{"formula": "the gas-phase dissociative ionization e⁻ + MoCl(OMe) → MoCl + OCH3⁺ (rearranged) + 2 e⁻", "xc": "PBE0-D3(BJ)//ωB97X-D3(BJ)", "remark": "not checked against measurements", "reaction threshold energy from thermochemistry at 0 K [eV]": 10.77}
{"formula": "ionizing collision of an electron with a free C2H3Cl molecule producing CH2CCl + H⁺ + 2e", "case": "parent molecule: chloroethylene", "xc": "ωB97M-V//ωB97X-D3(BJ)", "reaction threshold energy from thermochemistry at 0 K [eV]": 18.09}